crystal & space group & case & functional & calculated band gap [eV] \\
\hline
Pb3Zr2TiO9 & Pm & -0.8% biaxial strain in the (010) plane & r2SCAN & 3.01 \\
Co4Pt3Pd & Pmmm & at 12 GPa & LDA & 0.00 \\